DFT results

## tetragonal Na$_{2}$RbFrOBr$_{2}$ (#107)
PBEsol results
one-third of the trace of the high-frequency dielectric tensor: 3.227
n$_{∞}$ (orientational average): 1.796

## monoclinic Zn$_{3}$MgO$_{2}$S$_{2}$ (#5)
PBEsol results
theoretical bandgap: 1.51 eV

## orthorhombic Mo$_{2}$TiNb (#44)
BEEF-vdW results
density of states within about 0.2 eV of the Fermi energy: 0.919 states/eV per atom
mean Fermi speed: 4.049 10⁵ m/s

## tetragonal Pb$_{2}$BeMgP$_{4}$ (#82)
LDA results
remark: doubtful: the gap is so narrow that the bands may be inverted
harmonic average of the effective mass of holes over crystal directions: 0.106 m0

## tetragonal PtFeCaSi$_{2}$ (#119)
MACE-MPA-0 (machine-learned potential) results
remark: without LO-TO splitting
top zone-centre optical mode: 352 cm⁻¹

## tetragonal Al$_{2}$GaP$_{2}$As (#119)
rSCAN results
remark: doubtful
electron effective mass m*: 0.34 m0

## monoclinic Ti$_{2}$WC$_{3}$ (#8)
PBEsol results
average volume per atom: 10.4 Å^3/atom

## trigonal In$_{4}$P$_{2}$AsSb (#156)
r²SCAN results
remark: without LO-TO splitting
top zone-centre optical mode: 319 cm⁻¹

## monoclinic Ga$_{2}$Cu$_{2}$STe$_{3}$ (#5), +1% biaxial strain parallel to (001)
DSH+SOC results
theoretical bandgap: 1.54 eV

## rhombohedral Ga$_{4}$InP$_{2}$Sb$_{3}$ (#160), pressure: 1 GPa
LDA results
density of states within about 0.2 eV of the Fermi energy: 0.034 states/eV per atom

## cubic BiAgMgSr (#216)
LDA results
average volume per atom: 25.3 Å^3/atom

## cubic AlLiCs$_{2}$Cl$_{6}$ (#225), pressure: 1 GPa
PBEsol results
average volume per atom: 23.9 Å^3/atom

## orthorhombic SnRuCoMn (#47)
HSE06 results
remark: doubtful
average volume per atom: 15.0 Å^3/atom

## CsAuCdTe2 (Cmme)
r²SCAN results
remark: without LO-TO splitting
top zone-centre optical mode: 191 cm⁻¹

## rhombohedral Al$_{4}$C$_{3}$ (#166), applied [0001]–[11$\bar{2}$0] shear of +5.4%
LDA results
theoretical direct gap E$_{g}$,dir: 2.015 eV

## hexagonal Au$_{2}$Ni$_{3}$Y (#191)
BEEF-vdW results
formation enthalpy: -0.32 eV/atom

## orthorhombic CdMgY$_{2}$Cs$_{2}$Se$_{6}$ (#38), at the lattice parameters of Cs$_{2}$Y$_{2}$MgZnSe$_{6}$
r²SCAN results
remark: without LO-TO splitting
top zone-centre optical mode: 344 cm⁻¹

## tetragonal Tl$_{2}$HSBr (#99)
PET-OMat-S (machine-learned potential) results
average volume per atom: 28.4 Å^3/atom

## Nb3Mo3AgAl (Pmm2, no. 25)
PBEsol results
average volume per atom: 16.2 Å^3/atom

## orthorhombic AlCuPtRu (#47)
r²SCAN results
remark: without LO-TO splitting
top zone-centre optical mode: 320 cm⁻¹

## LaPdSiN (P4/nmm)
r2SCAN+SOC results
density of states within about 0.2 eV of the Fermi energy: 0.389 states/eV per atom

## tetragonal SnMgCa$_{2}$N (#123)
MACE-MPA-0 (machine-learned potential) results
shear modulus (VRH average): 34.45 GPa
isotropic Young's modulus in the Voigt–Reuss–Hill (VRH) scheme: 84.10 GPa
second-order elastic constant C$_{11}$: 85.84 GPa
second-order elastic constant C$_{12}$: 17.38 GPa
second-order elastic constant C$_{13}$: 38.40 GPa
second-order elastic constant C$_{33}$: 100.0 GPa

## hexagonal SnNi$_{2}$Zr (#194), at the lattice parameters of ZrNi$_{2}$Al
r²SCAN results
resistivity ρ at 300 K: 27.9 uOhm cm

## AuGeSiP3 (Cm)
HSE06 results
formation enthalpy: -0.10 eV/atom

## La2Pt2Zn (C2/m)
PBEsol results
density of states within about 0.4 eV of the Fermi energy: 0.690 states/eV per atom
largest normal-mode wavenumber at the simulation cell's Brillouin-zone center: 180.8 cm⁻¹

## tetragonal MgBa$_{2}$S$_{2}$Br$_{2}$ (#139), +1% biaxial strain parallel to (100)
PBEsol results
strain energy: 1.401 meV atom⁻¹
average in-plane stress (tensile positive): 0.775 GPa

## Sc2Rh4CuPtB2 (I4/mmm)
PBEsol results
formation enthalpy: -0.67 eV/atom

## cubic In$_{2}$Mg$_{6}$N (#225)
WC results
formation enthalpy: -0.33 eV/atom

## Z-phase CrTaN (#129)
r²SCAN results
density of states within about 0.2 eV of the Fermi energy: 0.339 states/eV per atom

## K3RbBr4 (Cmmm)
r²SCAN results
theoretical direct gap E$_{g}$,dir: 4.996 eV

## orthorhombic ZnKCsSiTe$_{4}$ (#23)
PBEsol results
longitudinal wave speed c$_{L}$ in a polycrystal: 2.571 km/s
transverse elastic wave velocity in the polycrystal: 1.400 km/s
elastic Debye temperature θ$_{D}$: 144.8 K

## Ga2AlN2Sb (Cm)
HSE06 results
average volume per atom: 15.2 Å^3/atom